Calculated properties

When trigonal C2 Hf1 Si1 (P3m1) is calculated with LDA, the atomic volume is 12.7 Å3/atom.
We ran LDA on hexagonal Mo1 Nb1 S2 Se2 (P-6m2) and found that its DOS near E_F (about ±0.4 eV) is 0.399 states/eV per atom.
We ran rVV10 on a bromine substitutional on tellurium (Br_Te) (site 2 of 3) in rhombohedral ordered BiSbSe1.5Te1.5 (R3m) (sublattice concentration 1/12) and found that its substitution energy E_sub is -0.35 eV.
When the (11-20) surface of Cs2O (R-3m) (10.6 Å film) is calculated with GGA-PBEsol (remark: doubtful: it includes the strain energy of another functional's geometry), the γ_surf is 0.19 J m⁻².
When trigonal C1 Si12 Sn3 (P3m1) is calculated with GGA-PBE (remark: doubtful: it includes the strain energy of another functional's geometry), the energy relative to the composition-weighted average of SnSi3 and CSi3 in their P3m1 forms is 16.60 meV/atom.
We ran PET-OMat-S+D3(BJ) (machine-learned potential) on zincblende GaSb (F-43m) and found that its formation energy from the elements is -0.09 eV/atom. As measured, it has a formation enthalpy of -41.8 kJ/mol (298 K).
When the (001) surface of rock-salt LiCl (Fm-3m) (10.2 Å film) is calculated with LAK, the electron affinity is 0.77 eV.
We ran LDA on a gallium substitutional on platinum (Ga_Pt) (next to 6 Cu and 6 Pt) in trigonal Cu3 Ir1 Pt2 (P3m1) (x_Ga = 25%) and found that its DOS near E_F (about ±0.4 eV) is 0.775 states/eV per atom and its largest local spin magnetic moment μ_spin is 0.000 Bohr magnetons.
When the (001) surface of tetragonal Ba2 O4 Ti1 (I4/mmm) (13.5 Å thick) is calculated with HSE06, the theoretical band gap E_g is 3.17 eV.
When cubic Cr3 Mo1 (Fm-3m) is calculated with MACE-MPA-0 (machine-learned potential), the formation energy from the elements is 0.07 eV/atom.
We ran PET-OMat-S (machine-learned potential) on a neutral N vacancy in TiHfCN (R3m) (28-atom cell, from the pure elements) and found that its E_form is 3.04 eV.
When a palladium substitutional on copper (Pd_Cu) in tetragonal As2 Ba1 Cu2 (I4/mmm) (sublattice concentration 1/10) is calculated with GGA-PBEsol, the lattice parameter along the a axis is 4.204 Å, the length of lattice vector c is 11.28 Å, the average of the 4 shortest interatomic distances from the doping site is 2.503 Å and the ΔV/V (per-atom volumes) is 0.543 %.
We ran r²SCAN+D3(BJ) on ZnSn3O4 (I4mm) and found that its electron effective mass is 0.33 mₑ.
We ran MACE-MPA-0 (machine-learned potential) on Sr2MoRuO6 (I4/m) and found that its atomic volume is 12.9 Å3/atom.
We ran r²SCAN+D3(BJ) on a neutral missing zinc atom (V_Zn) (site 2 of 2) in trigonal Mg1 S3 Zn2 (P3m1) (24 atoms per supercell, pure elements as reference) (remark: doubtful: it includes the strain energy of another functional's geometry) and found that its E_form is 4.83 eV.
We ran HSE06@PBE on a sheet of MoSeTe (P63mc) (2 layers) and found that its theoretical band gap E_g is 1.23 eV.
We ran MACE-MPA-0 (machine-learned potential) on a neutral O interstitial in Zr4Ru2N (Fd-3m) (28-atom cell, from the pure elements) and found that its E_form is -4.41 eV.
We ran GGA-PBEsol on the (010) surface of orthorhombic ordered WSi1.5Ge0.5 (Amm2) (6.9 Å thick) and found that its γ_surf is 2.35 J m⁻².
When the (100) surface of orthorhombic Ag2 Ga2 Sr1 Zr1 (Imm2) (8.6 Å thick) is calculated with r²SCAN (remark: doubtful: it includes the strain energy of another functional's geometry), the γ_surf is 1.25 J m⁻².
We ran GGA-PBEsol on a tin substitutional on aluminum (Sn_Al) in trigonal Al2 Ni1 (P-3m1) (sublattice concentration 1/18) and found that its DOS near E_F (about ±0.4 eV) is 0.443 states/eV per atom.
When a niobium substitutional on vanadium (Nb_V) in a sheet of Se2 V1 (biaxial strain ε_∥ = +1.5%, Nb doping level 25%) is calculated with RPBE (remark: not the ground state; doubtful), the cell spin magnetic moment is 2.745 Bohr magnetons and the largest local spin magnetic moment μ_spin is 0.883 Bohr magnetons.
We ran r²SCAN+rVV10 on the (11-20) surface of trigonal ordered InP0.5Sb0.5 (P3m1) (4.4 Å thick) and found that its IP is 5.44 eV.
We ran RPBE on hexagonal B3 C1 Ir6 Lu1 Y1 (P-6m2) and found that its atomic volume is 13.6 Å3/atom.
When the (110) surface of KNaH2 (P4/mmm) (15.4 Å film) is calculated with optB88-vdW, the electron affinity is 0.95 eV.
We ran Stillinger-Weber (force field) on Hg2ZnTe3 (Imm2) and found that its bulk modulus B is 45 GPa.
We ran GGA-PBEsol on the (100) surface of tetragonal ordered Si1.5Ge0.5C (I-4m2) (8.1 Å thick) and found that its γ_surf is 1.35 J m⁻².
When rhombohedral ordered PdSe0.25S1.75 (R3) is calculated with SevenNet-0 (machine-learned potential), the bulk modulus B is 93 GPa.
When In2Ga2AsPSb2 (Cm) is calculated with GGA-PBEsol, the average distance from As to its 4 nearest neighbors is 2.598 Å and the average distance from P to its 4 nearest neighbors is 2.514 Å.
We ran GGA-PBE on the (010) surface of orthorhombic Al1 As1 In2 Sb2 (Imm2) (13.3 Å thick) and found that its IP is 4.41 eV.
We ran GGA-PBEsol on a slab cut parallel to the (0001) plane of Sb (≈15-Å-thick layer) and found that its lattice parameter along the a axis is 4.314 Å, its average nearest-neighbour interatomic distance is 2.921 Å and its geometric thickness (center to center of the outermost atoms) is 12.68 Å.
We ran SevenNet-0 (machine-learned potential) on Sn3Si15Ge16Sb2 (Cm) (close pair) and found that its pair association energy (negative favors association) is 0.047 eV.
When a neutral Sb-on-As antisite in Al4AsSb3 (I-42m) (32-atom cell) is calculated with r²SCAN, the theoretical largest energy gap near the Fermi level is 1.364 eV and the theoretical energy of the lowest unoccupied state relative to the highest occupied state is 1.364 eV.